Calculated properties

Calculations on K₂NbBr₄Cl₂ (C2/m, No. 12) with r2SCAN+rVV10 (remark: has imaginary modes; without LO-TO splitting) yield a highest Γ-point phonon frequency of 339 cm⁻¹.
Calculations on itsiite (Ba₂CaSi₄B₂O₁₄) with r2SCAN yield an average on-site IFC (Ba) of 91 N/m, an average on-site IFC (Ca) of 145 N/m, an average on-site IFC (Si) of 771 N/m, an average on-site IFC (B) of 486 N/m and an average on-site IFC (O) of 355 N/m.
With r2SCAN + SOC, we obtain for p-type conduction in MgZn₂F₆ (P4₂/mnm, No. 136) a thermoelectric power at 300 K and a carrier density of 1e+18 cm⁻³ of 780 μV K⁻¹, a thermoelectric power at 300 K and a carrier density of 1e+19 cm⁻³ of 582 μV K⁻¹, a thermoelectric power at 300 K and a carrier density of 1e+20 cm⁻³ of 383 μV K⁻¹ and a thermoelectric power at 300 K and a carrier density of 1e+21 cm⁻³ of 185 μV K⁻¹.
Calculations on HgSO₄ (Pmn2₁, No. 31) with r2SCAN yield a position of the strongest infrared absorption band of 997 cm⁻¹, an IR intensity of the most intense mode of 1511 km/mol, a summed IR intensity ΣI_IR of 4296 km/mol and a largest ωLO among the polar modes of 1188 cm⁻¹.
Calculations on SiPN₃ (Cc, No. 9) with r2SCAN yield a position of the strongest infrared absorption band of 1331 cm⁻¹, an IR intensity of the most intense mode of 1128 km/mol, a summed IR intensity ΣI_IR of 7236 km/mol and a largest ωLO among the polar modes of 1487 cm⁻¹.
With r2SCAN+U, we obtain for Y₂MoO₅ (Pnma, No. 62) (remark: without LO-TO splitting) a highest Γ-point phonon frequency of 661 cm⁻¹.
With r2SCAN, we obtain for LiLuF4 (I41/a) (at 600 K) a wavenumber below which vibrational modes carry 50% of the heat current of 46 cm⁻¹ and a wavenumber below which vibrational modes carry 90% of the heat current of 235 cm⁻¹.
With r2SCAN and r2SCAN+rVV10, we obtain for C₁₀H₂₄BrN₂NaO₅ (C2, No. 5) a static relative permittivity of 4.
With HSE06 + SOC, we obtain for hexagonal-diamond Ge an intrinsic carrier conc. (T = 300 K) of 7.8e+15 cm^-3, an intrinsic carrier conc. (T = 600 K) of 4.7e+17 cm^-3 and an intrinsic carrier conc. (T = 900 K) of 3e+18 cm^-3.
With r2SCAN, we obtain for monoclinic KGdW₂O₈ (calculated at 300 K) a lattice thermal conductivity of 2.4 W/(m·K), a lattice thermal conductivity without isotope scattering of 2.4 W/(m·K), a κph with boundary scattering for 100 nm grains of 2.0 W/(m·K), a lattice thermal diffusivity αL of 1.0 mm²/s, a heat capacity at constant volume (Cv) of 2.35 MJ/(m³ K) and a heat-capacity-weighted phonon–phonon linewidth in per cent of frequency of 2.0. In the lab, it shows a thermal conductivity of 3.8 W/(m K) (undoped).
Calculations on Ca₆GaN₅ (P6₃/mcm, No. 193) with r2SCAN yield a position of the strongest infrared absorption band of 664 cm⁻¹, an IR intensity of the most intense mode of 2337 km/mol, a summed IR intensity ΣI_IR of 10223 km/mol and a largest ωLO among the polar modes of 716 cm⁻¹.
Calculations on MgCdTe2 (Pmn21) with r2SCAN+rVV10 and r2SCAN (remark: signs depend on the cell's orientation) yield a piezoelectric charge coefficient d15 of -9.2 pC/N, a piezoelectric charge coefficient d24 of -9.6 pC/N, a piezoelectric charge coefficient d31 of -2.9 pC/N, a piezoelectric charge coefficient d32 of -2.5 pC/N and a piezoelectric charge coefficient d33 of 4.8 pC/N.
With r2SCAN+U, we obtain for FeTaMoO6 (P42nm) (remark: without LO-TO splitting) a highest Γ-point phonon frequency of 862 cm⁻¹.
Calculations on MgHgTe₂ (Pmn2₁, No. 31) (calculated at 300 K) with r2SCAN+rVV10 yield an a-axis lattice thermal conductivity of 1.1 W/(m·K), a κL along b of 0.59 W/(m·K) and a lattice thermal conductivity along the c axis of 0.83 W/(m·K).
Calculations on p-type conduction in In₃VO₇ (Cmcm, No. 63) with HSE06 + SOC yield a thermoelectric power at 600 K and a carrier density of 1e+18 cm⁻³ of 764 μV K⁻¹, a thermoelectric power at 600 K and a carrier density of 1e+19 cm⁻³ of 566 μV K⁻¹, a thermoelectric power at 600 K and a carrier density of 1e+20 cm⁻³ of 370 μV K⁻¹ and a thermoelectric power at 600 K and a carrier density of 1e+21 cm⁻³ of 192 μV K⁻¹.
With r2SCAN+U, we obtain for MnBO₃ (C2/c, No. 15) (calculated at 600 K) an a-axis κph within one 100 nm crystallite of 5.1 W/(m·K), a single-grain lattice thermal conductivity κl (b axis, 100 nm grain) of 8.5 W/(m·K) and a κL along c in a single 100 nm grain of 3.4 W/(m·K).
With r2SCAN, we obtain for IrPTe (Pbca, No. 61) a static relative permittivity of 22.
With HSE06 + SOC, we obtain for electrons in SrLaAgTe2S (Cmcm) a thermoelectric power at 300 K and a carrier density of 1e+18 cm⁻³ of -426 μV K⁻¹, a thermoelectric power at 300 K and a carrier density of 1e+19 cm⁻³ of -232 μV K⁻¹, a thermoelectric power at 300 K and a carrier density of 1e+20 cm⁻³ of -79 μV K⁻¹ and a thermoelectric power at 300 K and a carrier density of 1e+21 cm⁻³ of -25 μV K⁻¹.
Calculations on Cu₃VTe₃Se (R3m, No. 160) with r2SCAN yield a vibrational free energy at 50 K of 27 meV/atom, a vibrational free energy at 100 K of 22 meV/atom, a vibrational free energy at 200 K of 0.0 meV/atom, a vibrational free energy at 298 K of -33 meV/atom, a vibrational free energy at 600 K of -179 meV/atom and a vibrational free energy at 1000 K of -432 meV/atom.
Calculations on AgAlSeS (Cc, No. 9) with r2SCAN (remark: signs depend on the cell's orientation) yield a piezoelectric charge coefficient d11 of -2.0 pC/N, a piezoelectric charge coefficient d12 of 0.9 pC/N, a piezoelectric charge coefficient d13 of 0.5 pC/N, a piezoelectric charge coefficient d15 of -13.0 pC/N, a piezoelectric charge coefficient d24 of 13.7 pC/N and a piezoelectric charge coefficient d26 of 4.4 pC/N.
Calculations on RhSbS₃ (Pnma, No. 62) (calculated at 300 K) with r2SCAN yield a 50% quantile of the κL-weighted phonon frequency distribution for a 100 nm grain size of 87 cm⁻¹ and a 90% quantile of the κL-weighted phonon frequency distribution for a 100 nm grain size of 176 cm⁻¹.
With HSE06 + SOC, we obtain for p-type conduction in ZnInAlTeSe₃ (P1, No. 1) a thermoelectric power at 900 K and a carrier density of 1e+18 cm⁻³ of 657 μV K⁻¹, a thermoelectric power at 900 K and a carrier density of 1e+19 cm⁻³ of 460 μV K⁻¹, a thermoelectric power at 900 K and a carrier density of 1e+20 cm⁻³ of 272 μV K⁻¹ and a thermoelectric power at 900 K and a carrier density of 1e+21 cm⁻³ of 121 μV K⁻¹.
With r2SCAN, we obtain for NaNd₂RuO₆ (P2₁/c, No. 14) a heat of formation of -2.6 eV per atom.
Calculations on p-type conduction in BaAg₂SiTe₂Se₂ (C2, No. 5) with r2SCAN + SOC (remark: The undoped crystal's own electrons and holes change the coefficient by 10 μV/K or more up to 10¹⁸ per cm³ at 600 K and up to 10¹⁹ at 900 K, and the second set's often at heavier doping and lower temperature too. Those values hang on the gap, and on giving electrons and holes the same relaxation time. r2SCAN usually makes a gap too narrow. HSE06 gives these bands a gap of 0.93 eV) yield a thermoelectric power at 600 K and a carrier density of 1e+18 cm⁻³ of 446 μV K⁻¹, a thermoelectric power at 600 K and a carrier density of 1e+19 cm⁻³ of 268 μV K⁻¹ and a thermoelectric power at 600 K and a carrier density of 1e+20 cm⁻³ of 104 μV K⁻¹.